Calculated properties

Heusler ScPd2Sn (110) surface, thickness t = 11.5 Å by optB88-vdW (remark: doubtful: it includes the strain energy of another functional's geometry) → E_surf 1.22 J m-2
K4HClBr2 (space group P2/m, monoclinic), point defect S_Cl, 1 in every 4 substituted by HISS → theoretical width of the largest electronic gap close to E_F 3.306 eV, theoretical ε(lowest unoccupied) − ε(highest occupied) 1.859 eV, total magnetic moment per cell 1 μB